First-principles data

We ran r2SCAN meta-GGA on Tl2CaZrS4 (thallium calcium zirconium sulfide) (C2/c, #15) and found that its theoretical band gap E_g is 1.44 eV. We ran r2SCAN+rVV10 on K2SnGeH6 (P21/m) and found that its mass density is 2.70 g/cc, its energy above the lowest-energy combination of other phases is 17 meV per atom and its cohesive energy of the solid is 2.50 eV atom⁻¹. We ran at 0 K, PBEsol on LiAsP2O7 (P21) and found that its largest linear electro-optic coefficient at constant strain is 13.14 pm/V, its largest product of refractive index cubed and clamped Pockels coefficient is 67.7 pm/V and its maximum ratio of clamped n³r to the dielectric constant in the field direction is 7.90 pm/V. When ordered HgI1.5Br0.5 (Cm, #8) is calculated with r2SCAN+rVV10, the lowest zone-center optical phonon frequency is 12 1/cm and the maximum phonon frequency ω_max at Γ (with NAC) is 223 1/cm. We ran r2SCAN with spin-orbit coupling on TlGeI2Cl (Cm, #8) and found that its Rashba coupling strength α_R at the bottom of the conduction band in r2SCAN is 1.75 eV Å, its uniaxial spin fraction at the CB edge (r2SCAN) is 99 %, its overall weight of one spin axis in the CB-edge spin texture with the r2SCAN meta-GGA is 96 % and its r2SCAN VBM valley splitting is 0.000 meV. When Ge2As2Te5 (P-3m1, #164) is calculated with HSE06 hybrid DFT, the theoretical minimum direct band gap is 0.60 eV and the theoretical band gap including spin-orbit coupling is 0.30 eV. We ran r2SCAN meta-GGA on CsLuTe2 (cesium lutetium telluride) (R-3m, #166) and found that its ε_inf is 5.88, its lowest optical phonon frequency is 50 1/cm, its maximum phonon frequency ω_max at Γ (with NAC) is 156 1/cm and its ν(Cs) with the other atoms fixed is 57 1/cm. We ran r2SCAN, averaged at 300 K on SrSiN2 (P21/c) and found that its average hole effective mass is 1.23 m_0.